Simulation summary

| Crystal | Symmetry | Functional | Remark | ΔE_mix vs. P-62m Hf6GaBi2 and P-62m Zr6GaBi2 [meV/atom] |
|---|---|---|---|---|
| Hf4Zr2GaBi2 | Amm2 | LDA | doubtful: it includes the strain energy of another functional's geometry | -27.20 |